Simulation summary

| formula | symmetry | system | theory | remark | result |
|---|---|---|---|---|---|
| NiAlNO | P4/nmm | (100) facet, d_slab = 7.1 Å | DFT (r2SCAN) | - | work function 4.1 eV |
| TiTa | P4/mmm | - | DFT (r2SCAN) | - | lattice constant a 4.661 Å; lattice constant c 6.469 Å; density 10.82 g/cm³; mean distance to the nearest neighbour 2.813 Å; shortest distance between two atoms 2.794 Å |
| MgGa2GeN4 | I-42m | (100) facet, d_slab = 11.4 Å | mBEEF | doubtful: it includes the strain energy of another functional's geometry | surface energy 3.2 J/m² |
| BaCu2Al3 | Cmcm | - | hybrid DFT (HSE06) | - | density of states within about 0.4 eV of the Fermi level 0.221 states/eV per atom |